1. Co3Ta3C [No. 227], double counting: fixed, kelvin: 600: PBEsol+DMFT at 600 K with a fixed double counting share of the density of states projected onto magnetic ions at the poorer gap edge in dynamical mean-field theory (0 if there is no gap or a wide band sets it) 0.00 %
2. CaMg2(PO4)2 [P-3]: r2SCAN net magnetization 0.0 Bohr magnetons per atom
3. Fe3Ti5(031) [No. 71]: r2SCAN work function φ 3.6 eV
4. Zr2Ge [No. 62]: r2SCAN cell volume per atom 20 A^3/atom
5. BeCaSi2Sb4 [No. 82]: r2SCAN bulk modulus K 47 GPa
6. La2CaS4(100) [No. 122], another cut: r2SCAN (remark: may be polar) surface formation energy 1.0 J m⁻²
7. SnNa4S4 [No. 114]: HSE06 calculated minimum direct band gap 3.20 eV
8. CaO: r2SCAN modulus of rigidity (G) 82 GPa, E-modulus 200 GPa [lab value: shear modulus = 76.1 GPa (polycrystal, 298 K), Young's modulus = 181 GPa (polycrystal, 273 K)]
9. Ga3Se [No. 166]: r2SCAN modulus of rigidity (G) 30 GPa, E-modulus 77 GPa
10. spinel Sc2MgTe4: r2SCAN+rVV10 enthalpy of formation -1.3 eV/atom
11. AlBaH5 [No. 33]: r2SCAN cell volume per atom 12 A^3/atom
12. MgMnTe2 [P-4m2], (112) surface: r2SCAN+rVV10 VBM depth below vacuum 5.8 eV